First-principles data

orthorhombic WVO4 (space group Cmmm, no. 65), under uniaxial strain of +2.4% in the [100] direction
functional: MACE-MPA-0 (machine-learned potential)
remark: doubtful: it relaxed to a cell whose proportions differ from the given one's by over 8%
energy difference ΔE with respect to the unstrained lattice: 7.077 meV/atom
uniaxial tensile stress (negative in compression): 8.158 GPa

YSc2N3 (space group Cmcm), -2.25% uniaxial strain along [010], other dimensions held
functional: PET-OMat-S (machine-learned potential)
energy difference ΔE with respect to the unstrained lattice: 5.036 meV/atom
uniaxial tensile stress (negative in compression): -4.834 GPa

hexagonal close-packed Al, shear strain of +4.5% between the [1-100] and [11-20] directions
functional: DFT-LDA
remark: doubtful
energy difference ΔE with respect to the unstrained lattice: 3.007 meV/atom

trigonal Mg2Cd3Zn3O8 (space group P3m1, no. 156), under uniaxial strain of -2.4% in the [0001] direction
functional: DFT (PBEsol)
energy difference ΔE with respect to the unstrained lattice: 2.624 meV/atom
uniaxial tensile stress (negative in compression): -2.393 GPa